According to LAK, parkerite-type Bi₂Ni₃Se₂ (r2SCAN structure, axes c < b < a) has a ⟨vF⟩ of 6.15 ×10⁵ m/s.

According to r2SCAN+rVV10, the band of the symmetric C-H stretch of CH3 bonded to Al and Si (one mode per cell) at the reacting site after the step SiMe3(NMe2) → SiMe3* + NMe2* on bare AlN(10-10) (0.9 nm² cell) (remark: the product may have lower forms) has a harmonic wavenumber of 2927 cm⁻¹, a fundamental frequency in the Morse oscillator model of 2795 cm⁻¹ and a harmonic frequency ω of the deuterated analog (D for H) of 2115 cm⁻¹.

At the r²SCAN level, substitutional Sn on the Ga site at a mixed-type threading dislocation with b = a + c in GaN (P6₃mc) (Burgers vector 1/3⟨11-23⟩, line along [0001], glide plane (1-100), lowest core structure found, one defect per 10.4 Å of line) shows a dNN(Sn), bulk, q = +1 of 2.04 angstrom and a Löwdin charge of Sn in the bulk, charge state +1 of 1.46 e.

At the HSE06-D3(BJ)//r2SCAN+rVV10 with a CCSD(T) cluster correction level, the etch step (*O)SiF3 + CH2F2(g) → *OCH2F + SiF4(g) (CH2F2 breaking the last Si-O back bond; once the site has reacted with 2 HF) on noncrystalline SiO₂ surface with 4.1 OH per 100 Å² (at the Si that starts bonded to F at 1.56, F at 1.57, F at 1.57 and O at 1.60 Å, whose 1.60 Å bond breaks, 1.45 nm² cell) (remark: r2SCAN+rVV10 missed its lab check on barriers; one patch of a glass that a learned potential made; one site of one small amorphous model; the surface is metastable, as it has a lower form) shows an activation energy from the adsorbed state of 2.27 eV, a TS energy relative to isolated reactants of 1.98 eV, a reverse activation barrier with respect to the adsorbed final state of 2.20 eV and an overall Ea (max. rise from any state to a later one, incl. desorption) of 2.27 eV.

At the ωB97M-V//ωB97X-D3(BJ) level, the gas-phase dissociation Rh(acac)(cod)⁺ → Rh(cod)⁺ + acac (acac: acetylacetonato, cod: 1,5-cyclooctadiene) (remark: not checked against measurements) shows an E_diss at 0 K of 3.41 eV.

At the r2SCAN-D4//PBE0-D3(BJ) level, the gas-phase reaction Si(NMe2)3(O2CH) → SiH(NMe2)3 + CO2 (remark: not checked against measurements) shows a one-step enthalpy of the transition state relative to the reactants at 298 K of 202.9 kJ/mol.

According to transition-state theory on HSE06-D3(BJ)//r2SCAN+rVV10, the reaction Mo(CO)6 → Mo(CO)5* + CO at a full inhibitor layer of butyltrihydroxysilane (bound by Si(nBu)(OH)3 + NH2* → SiC4H11O3* + NH3; 3.4 per nm²) on amorphous Si₃N₄ with 4.3×10¹⁴ cm⁻² NH₂ and 4.3×10¹⁴ cm⁻² NH (1.16 nm² cell, gas at 10 Pa) (remark: not checked against measurements; from a constrained structure, not a true saddle; its edge-sharing tetrahedra may be unusually reactive; one patch of a glass that a learned potential made; the slab has a lower form; with estimated vibrations) has a log10 of the forward rate constant from the adsorbed state (s⁻¹) at 250 °C of -30.7.

At the r²SCAN level, a Zn atom (bonded to 5 O; 2.98 Å from the defect) at interstitial H (charge +1; as a hydroxyl; nearest metals Zn at 2.5 Å, Zn at 2.6 Å, In at 2.6 Å, In at 2.6 Å and Zn at 2.8 Å) in amorphous oxide of In and Zn in the atomic ratio 1:2 (remark: not checked against measurements; a learned potential made the glass; without the cell's charged background, about 0.2 eV higher per unit of positive charge; with the core hole its sign may differ) shows an initial-state contribution to the Zn 1s binding energy shift from the average over Zn atoms in the defect-free film of 0.09 eV and an initial-state Zn 1s core-level shift (CLS) from the same atom's binding energy in the pristine structure of 0.13 eV.

At the RPBE//rev-vdW-DF2 level, the elementary step CH₃Br* + * → CH₃* + Br* on NbSi₂(101̄2) with Si termination (remark: not checked against measurements) shows a ΔE_rxn (species adsorbed separately) of -1.70 eV.

At the r²SCAN level, wurtzite Al0.75Sc0.25N with Gd on 16.7% of the cation sites (stress-free, one quasi-random Al28Sc12Gd8N48 cell) shows a static relative permittivity εr normal to c at constant strain of 10.60 and an εzz (static, z ∥ c) at constant strain of 14.34.

At the RPBE//rev-vdW-DF2 level, the reaction SiBr2CH3* → CH3* + SiBr2* on Mo(110) (remark: not checked against measurements) shows a ΔE_rxn (species adsorbed separately) of -1.41 eV.

According to r2SCAN+rVV10, a free-standing (010) film of 6 cation layers cut from polar orthorhombic (Pca21) HfO2 (polar axis c, with 1 NH3 taken up on each face per 26 Å² cell) (remark: not checked against measurements) has a layer-resolved ECoN averaged over both slab faces, cation layer 1 from the surface of 6.0, a layer-resolved ECoN averaged over both slab faces, cation layer 2 from the surface of 6.8 and a layer-resolved ECoN averaged over both slab faces, cation layer 3 from the surface of 6.9.

At the r²SCAN level, an In atom (bonded to 5 O; 3.43 Å from the defect) at interstitial H (charge +1; as a hydroxyl; nearest metals Zn at 2.3 Å, Ga at 2.5 Å, Zn at 2.6 Å, Ga at 2.7 Å and Zn at 3.4 Å) in amorphous InGaZnO₄ (a-InGaZnO₄) (remark: not checked against measurements; a learned potential made the glass; without the cell's charged background, about 0.2 eV higher per unit of positive charge; with the core hole its sign may differ) shows an initial-state contribution to the In 1s binding energy shift from the average over In atoms in the defect-free film of -0.12 eV and an initial-state In 1s core-level shift (CLS) from the same atom's binding energy in the pristine structure of 0.22 eV.

According to ωB97X-D3(BJ), gaseous Rh(MeCp)(C2H4)2 (name: bis(ethylene)(methylcyclopentadienyl)rhodium) has a Hirshfeld charge q(Rh) of 0.36 e, a Hirshfeld (stockholder) charge of the MeCp moiety of -0.08 e and a Hirshfeld charge on each ethylene ligand of -0.14 e.

According to PBEsol, Ce-alloyed polar Pca2₁ ZrO₂ with Ce on 6.25% of cation sites ((111) film at +2% biaxial strain, one quasi-random Zr30Ce2O64 cell) (remark: not checked against measurements) has a lattice parameter a of 5.318 angstrom, a lattice constant b of 5.121 angstrom and a unit-cell edge c of 5.131 angstrom.

At the r2SCAN+rVV10 level, a Si atom (in HISi; bonded to H and I, and to O and Ir of the surface) of reacted SiH2I2 (split into HISi (on Ir and O), OH (with O from the slab, with no bond to the surface) and I (on Ir)) on Ir(111), with a quarter layer of O in fcc hollows (2×2) (coverage 0.98 per nm²) (remark: other products may be lower) shows a d(Si–H) of 1.48 angstrom, a d(Si–I) of 2.65 angstrom, a r(Si_ads–O_surf) of 1.64 angstrom, a r(Si_ads–Ir_surf) of 2.30 angstrom and a Δz above the uppermost heavy atom of the adsorbate-free surface of 1.1 angstrom.

At the r²SCAN level, O-deficient orthorhombic Pca2_1 ZrO₂ with uncompensated vacancies on 3.12% of the O sites ((001) film at 0% biaxial strain, Zr32O62 cell, single domain, axis 1 the long one and 3 along the polarization as counted from fluorite) (remark: not checked against measurements) shows a piezoelectric modulus d33,f of a laterally clamped film along the surface normal of -5.28 pm/V.

At the transition-state theory on optB88-vdW//r2SCAN+rVV10 level, the reaction Ru(tmm)(CO)3 → Ru(tmm)(CO)2* + CO* (Ru(tmm)(CO)3 = tricarbonyl(trimethylenemethane)ruthenium) at a full inhibitor layer of hexanethiol (bound by HexSH → C6H13S* + ½ H2; 6.1 per nm²) on clean Cu(111) surface (1.48 nm² cell, gas at 10 Pa) (remark: not checked against measurements; a surface atom is drawn up, over an unknown barrier; from a constrained structure, not a true saddle; with estimated vibrations) shows a log10 of the forward rate constant from the adsorbed state (s⁻¹) at 250 °C of -68.6.

According to r²SCAN, a phosphorus interstitial in zinc-blende InP (charge +1) (remark: such values missed their lab check, which had only other elements; one k-point can split like atoms by about 0.3 eV) has an initial-state ΔBE(P 2p) vs. defect-free crystal (single atom at r = 4.8 Å from defect center) of 0.17 eV.

According to PBEsol + Landauer transport, Mn substituting for Al at the Σ3 (112)[11̄0] symmetric tilt grain boundary in CsCl-type NiAl (2.49 solute atoms per nm²) (remark: the same calculation in r2SCAN missed its lab check on pure metals' clean boundaries; the functionals differ widely on the added resistance; what a magnetic solute adds depends strongly on the functional; may not be converged) has a specific resistance, ↑ spin channel only of 0.635 fΩ m² and a spin-down specific resistance of 1.05 fΩ m².

According to rev-vdW-DF2, the CH₃C + O → CH₂C + OH reaction with all species adsorbed on Co(0001) has a length of the breaking C-H bond in the transition state of 1.48 angstrom, a length of the forming H-O bond in the transition state of 1.19 angstrom, a magnitude of the TS imaginary frequency with the slab atoms held fixed of 1480 cm⁻¹, a Bader charge on the adsorbate in the transition state (net) of -1.16 e and an E_ZPE(TS) − E_ZPE(IS) of -0.17 eV.

According to r2SCAN-D4//PBE0-D3(BJ), the gas-phase reaction TeH(NEt2) → TeH(NHEt) + C2H4 (remark: not checked against measurements) has a 298 K reaction enthalpy of 80.4 kJ/mol.

At the rev-vdW-DF2 level, the reaction SiHCl3* → SiCl3* + H* on Si-terminated Mo5Si3(110) (remark: this method missed its lab check; the saddle is mainly another motion than the bond's breaking) shows an Ea from the adsorbed reactant of 0.08 eV and a transition-state energy relative to the gas-phase reactant of -0.31 eV.

According to a collision-limit estimate on r2SCAN-D4//PBE0-D3(BJ), the gas-phase reaction GaCl(NMe2)2 → GaCl(NMe2) + NMe2 (remark: not checked against measurements) has an upper limit of log10 k∞ (k∞ in s⁻¹) at 200 °C of -10.5, an upper limit of log10 k∞ (k∞ in s⁻¹) at 300 °C of -5.2 and an upper limit of log10 k∞ (k∞ in s⁻¹) at 400 °C of -1.5.